Task: estimate the rSCAN result for AlRu₆Zr₅ [#71].
Answer: average DOS within approximately ±0.4 eV of the Fermi level 0.264 states/eV per atom

Q: What does r²SCAN+SOC give for Cd substituting for Ga (site 1 of 3) in Y2AuZn3Ga4 [C222] (1 in 12)?
A: The average DOS within approximately ±0.4 eV of the Fermi level is 0.306 states/eV per atom.

Q: What does r²SCAN+SOC give for the point defect v_Pt⁰ (site 2 of 3) in AlPt₅ [#123] (54-atom supercell)?
A: The average DOS within approximately ±0.4 eV of the Fermi level is 0.878 states/eV per atom.

Task: estimate the GGA-PBEsol result for CoMoRh₄RuTa [#38].
Answer: average DOS within approximately ±0.4 eV of the Fermi level 0.741 states/eV per atom and mixing energy relative to TaMoRuCo₅ and TaMoRuRh₅ in the Amm2 structure 17.79 meV atom⁻¹

Q: What does HSE give for Ti2GaC MAX phase [P63/mmc]?
A: The average DOS within approximately ±0.4 eV of the Fermi level is 0.270 states/eV per atom.

Task: estimate the HISS result for a neutral Ca vacancy in Ca2Zn2SiGe [P-6m2] (24-atom cell).
Answer: average DOS within approximately ±0.4 eV of the Fermi level 0.340 states/eV per atom

Task: estimate the r²SCAN result for the point defect H_O (5-fold site) in FeLaO₃ [#62] (substituted fraction x = 1/24) (remark: doubtful: the cell isn't fully relaxed).
Answer: average DOS within approximately ±0.4 eV of the Fermi level 0.265 states/eV per atom, spin polarisation near the Fermi level -46.16 %, net spin magnetic moment per cell 38.13 Bohr magnetons and max. atomic spin moment m_s 3.972 Bohr magnetons

Q: What does r²SCAN+rVV10 give for FeNi₄Pt₄ [#139]?
A: The average DOS within approximately ±0.4 eV of the Fermi level is 0.704 states/eV per atom, the spin polarisation near the Fermi level is -50.50 % and the max. atomic spin moment m_s is 3.362 Bohr magnetons.